Computed values

TaPd2P2 [P-3m1, no. 164] by DFT (LDA) => formation energy -0.5 eV/atom
ordered In0.2Ga0.8As [I-4m2, no. 119] by PET-OMat-S (machine-learned potential) => formation energy -0.3 eV/atom